{"formula": "tetragonal CsLiHgSe2", "sg": "No. 119", "xc": "DFT-HSE06", "calculated energy band gap [eV]": 1.8}
{"formula": "monoclinic BaY2O3", "sg": "No. 12", "xc": "HISS", "calculated energy band gap [eV]": 0.0}
{"formula": "tetragonal LaSi2TaO8", "sg": "No. 119", "xc": "DFT-HSE06", "calculated energy band gap [eV]": 4.6}
{"formula": "orthorhombic AgInSTe", "sg": "No. 24", "xc": "revM11", "calculated energy band gap [eV]": 5.3}